Simulation summary

As measured, unstrained BaZrO3 (cubic perovskite, Pm-3m) has a band gap of 5.3 eV. Within DFT (PBEsol), cubic BaZrO3 in Pm-3m, No. 221 ([110], [001] shear strain component = +1.5%) is found to have a theoretical band gap of 3.1 eV.

Y2ZrInO in P4/mmm was studied in AM05, where its density of states within about 0.2 eV of the Fermi level equals 0.663 states/eV per atom.

Within DFT (r2SCAN), Fr2NbOF5 in I4mm, No. 107 (uniaxial strain ∥ [100]: -3%) is found to have a theoretical band gap of 5.0 eV.

Within hybrid DFT (HSE06), TiZr2N3 in P63/mmc (remark: doubtful: it includes the strain energy of another functional's geometry) is found to have an energy of formation of -1.6 eV per atom.

Within DFT (PBEsol), CaSiTeO6 in P-6c2, No. 188 (uniaxial strain ∥ [0001]: +4.5%) is found to have a static permittivity of 10.

LaH2I in P-3m1, No. 164 was studied in rVV10, where its lowest optical phonon at the zone centre (negative if imaginary) equals 38.96 cm⁻¹.

Within DFT (LDA), Cs3Ag2I in P4/mmm, No. 123 (remark: doubtful: it relaxed to a cell whose proportions differ from the given one's by over 8%) is found to have an energy of formation of -0.5 eV per atom.

Within MACE-MPA-0 (machine-learned potential), CoHgC4N4Se3S in P1, No. 1 (remark: without LO-TO splitting) is found to have a top optical phonon of 2147 cm⁻¹.

Within hybrid DFT (HSE06), TaSnSe2 in P-6m2, No. 187 (uniaxial strain ∥ [1-100]: -0.75%) is found to have a theoretical band gap of 0.0 eV.

stannite Cu2CdSnSe4 (under uniaxial strain of +4.5% in the [001] direction, other dimensions fixed) was studied in DFT (r2SCAN), where its energy relative to the unstrained cell equals 11.34 meV/atom and its uniaxial stress, positive in tension equals 3.224 GPa.

Within DFT (r2SCAN), Ba2CdBi2 in Cmc21, No. 36 (remark: without LO-TO splitting) is found to have a top optical phonon of 114 cm⁻¹.

Within hybrid DFT (HSE06), LiGa3As2Te2 in P-4m2, No. 115 is found to have a theoretical band gap of 1.4 eV.